Simulation summary

thallium(10-10)/single-layer zirconium disulfide junction
functional: r2SCAN+rVV10 with HSE06 band edges
remark: this method failed a lab check: a barrier's change between two contacts, against spectra
Schottky barrier Φ_n: 0.276 eV
Schottky barrier Φ_p: 1.71 eV

Pnma chrome carbide (001) contact to F-43m ScPdSb(100)
functional: r2SCAN+rVV10 with HSE06 band edges
remark: this method failed a lab check: a barrier's change between two metals on one substrate
Schottky barrier Φ_n: 0.49 eV
Schottky barrier Φ_p: -0.09 eV

Pbcn divanadium carbide (110) contact to P2_1/m zirconium trisulfide (001)
functional: r2SCAN+rVV10 with HSE06 band edges
remark: this method failed a lab check: a barrier's change between two metals on one substrate
Schottky barrier Φ_n: 0.05 eV
Schottky barrier Φ_p: 1.91 eV

Pm-3m AuZn(111) contact to R-3c chromia(0001)
functional: r2SCAN+rVV10 with HSE06 band edges
remark: this method failed a lab check: a barrier's change between two metals on one substrate
Schottky barrier Φ_n: 1.94 eV
Schottky barrier Φ_p: 2.60 eV

ErAs on Si(111)
functional: r2SCAN with HSE06 band edges
remark: this method failed its lab check; 4f levels left out
Schottky barrier Φ_n: 0.05 eV
Schottky barrier Φ_p: 1.07 eV

silicon(110) with a LaRh2 overlayer
functional: r2SCAN with HSE06 band edges
remark: this method failed its lab check
Schottky barrier Φ_n: 0.36 eV
Schottky barrier Φ_p: 0.76 eV

H-terminated diamond(001) with a Nb3Ga2 overlayer
functional: r2SCAN with HSE06 band edges
remark: this method failed its lab check
Schottky barrier Φ_n: 4.90 eV
Schottky barrier Φ_p: 0.40 eV

P63/mmc Ti2AlC(0001) on I4/mcm RbN3(001)
functional: r2SCAN+rVV10 with HSE06 band edges
remark: this method failed a lab check: a barrier's change between two metals on one substrate
Schottky barrier Φ_n: 2.73 eV
Schottky barrier Φ_p: 2.83 eV

zinc oxide (10-10) with a VSn2 overlayer
functional: r2SCAN with HSE06 band edges
remark: this method failed its lab check
Schottky barrier Φ_n: 0.07 eV
Schottky barrier Φ_p: 2.43 eV

lanthanum aluminate (11−20) (rhombohedral perovskite type)/silver(111) interface
functional: r2SCAN+rVV10 with HSE06 band edges
Schottky barrier Φ_n: 1.59 eV

P63/mmc Lu(0001) on P42/nmc ZrO2(101)
functional: r2SCAN+rVV10 with HSE06 band edges
remark: this method failed a lab check: a barrier's change between two metals on one substrate
Schottky barrier Φ_n: 0.99 eV
Schottky barrier Φ_p: 4.70 eV

Fm-3m titanium nitride (100) contact to Pm-3m K3OI(110)
functional: r2SCAN+rVV10 with HSE06 band edges
remark: this method failed a lab check: a barrier's change between two metals on one substrate
Schottky barrier Φ_n: 1.70 eV
Schottky barrier Φ_p: 0.65 eV